With rev-vdW-DF2//r²SCAN+rVV10, we obtain for the reaction HCl(g) → Cl(surface) + 1/2 H2(g) on GaN(101̄0) surface carrying 2.0 adsorbed chlorine atoms per nm², with no adsorbates beforehand (0.99 nm² surface cell) (remark: not checked against measurements) a mean differential reaction energy over the range from zero to this coverage of -0.50 eV.
Calculations on the band of the antisymmetric N-H stretch of hydrogen-bonded NH2 bonded to Si (one mode per cell) at the reacting site after the step N-H* + SiMe3(NMe2) → N-SiMe3* + HNMe2 on amorphous Si3N4 with 4.3 NH2 and 4.3 NH per nm² (1.2 nm² cell) with r²SCAN+rVV10 (remark: such values missed their lab check in r2SCAN+rVV10; one small patch, and a learned potential made the glass; the product may have lower forms) yield a band position (harmonic approximation) of 3597 1/cm and a vibrational wavenumber in the harmonic approximation with hydrogen exchanged for deuterium of 2650 1/cm.
With r²SCAN+rVV10, we obtain for the band of the Ge-H stretch of GeH bonded to Ge and two Si (one mode per cell) at the reacting site after the step O-H* + MoO2Cl2 → O-MoO2Cl* + HCl on Si₀.₅Ge₀.₅(100) bearing OH at the Si end and H at the Ge end of each dimer, zigzagging along the dimer row (cell area 1.2 nm²) (remark: not checked against measurements; one random arrangement of the alloy; the product may have lower forms) an IR band intensity per simulation cell (electric field along the surface normal) of 20 km/mol.
With r²SCAN+rVV10, we obtain for wurtzite AlN alloyed with Zn and Sn at 8.33% and 8.33% of the cation sites, respectively (zero stress, single Al₄₀Zn₄Sn₄N₄₈ SQS, lowest-energy unconstrained switching path found, 48 f.u. reversed) a saddle-point volume per cation site of 22.10 Å^3, an axial ratio c/a at the transition state of 1.615 and a calculated E_gap (at the transition state) of 2.49 eV.
With PBEsol at r²SCAN's lattice, we obtain for the La–C complex (La_{Al}–C_{Al}) in alpha-alumina (charge 0, C1 symmetry, local vibrational mode: the highest of 3) (remark: its lab check passed, but had no case like this) a harmonic wavenumber ν̃ of 1292 1/cm.
With r2SCAN, we obtain for La on Ni's site in NiSi2 (space group Fm-3m) (remark: not checked against measurements) a defect formation energy of dissolved La, chemical potentials fixed by bulk La and bulk Ni of 6.30 eV.
Calculations on H₂O(ads) on CH₂CHCH₂-precovered Rh(211) with a CH₂CHCH₂ areal density of 2.8 × 10^14 cm⁻² (surface cell area 1.07 nm²) with optB88-vdW//rev-vdW-DF2 (remark: the same calculation in rev-vdW-DF2 missed its lab check on clean surfaces) yield a binding energy to the surface (negative if bound) of -0.48 eV and a coverage-induced change in adsorption energy from the clean surface (positive if weaker) of 0.18 eV.
Calculations on the etch step (*Si)3SiCl + HF(g) → (*Si)2SiClF + *SiH (HF breaking the Si-Si back bond) on Si(111) with a single hydrogen atom chemisorbed on each first-layer silicon atom (1.15 nm² surface cell) with HSE06-D3(BJ)//r²SCAN+rVV10 (remark: r2SCAN+rVV10 missed its lab check on barriers; other bonds change too) yield an intrinsic activation barrier (referenced to the adsorbed reactants) of 2.24 eV, a ΔE‡ measured from the separated reactants of 2.02 eV and a backward barrier of 2.08 eV.
Calculations on a surface O atom (bonded to Si, and to Al of the adsorbate; level with the adsorbate-free surface's top heavy atom) beside reacted Al(NMe2)3 (turned into C6H20AlN3 (with H2 from the slab, on O)) on α-quartz SiO2(0001) with 9.7 geminal silanols per nm² (coverage 0.70 per nm²) with HSE06 ΔSCF on r²SCAN+rVV10 geometries (remark: its lab check passed, but had no case like this; other products may be lower) yield a BE(O 1s) relative to E_vac of the surface prior to adsorption (single-line experimental calibration) of 537.13 eV and an EB(O 1s) − EB(substrate O 1s) of -0.85 eV.
With r²SCAN+rVV10, we obtain for a 6-atom Mg cluster on monolayer MoSe2 (lowest form found, unreacted with the surface) (remark: this method missed its lab check; a larger cell may hold a lower, longer shape; rests on an intact structure that is metastable against reacting with the surface) an Eb/n relative to isolated adatoms (positive = attractive) of 0.46 eV, an energy cost of splitting off one atom as an isolated adatom of 0.50 eV, an E_form per atom (vs. bulk metal) of 0.93 eV, a binding energy per atom relative to free atoms (positive = bound) of 0.89 eV, a splitting energy into 4-atom + 2-atom adsorbed clusters of 0.84 eV and a splitting energy into 3-atom + 3-atom adsorbed clusters of 0.65 eV.
Calculations on the 6-cation-layer CeO₂(100) slab (fluorite, Fm-3m) in vacuum (after replacement of 1 O with 1 NH per 29 Å² on each of the two surfaces) with r²SCAN+rVV10 (remark: not checked against measurements; sensitive to the arrangement of H; the k-mesh can miss a band edge) yield an IP (average of both sides) of 5.71 eV, an EA (average of both surfaces) of 4.62 eV and a calculated E_gap (counting any surface states) of 1.09 eV.
With r²SCAN+rVV10, we obtain for Mo/Al(111) surface alloy with 0.25 ML Mo in the top layer (remark: the slab's magnetism may be an artefact; the added element's arrangement is assumed) an electron work function of 4.25 eV.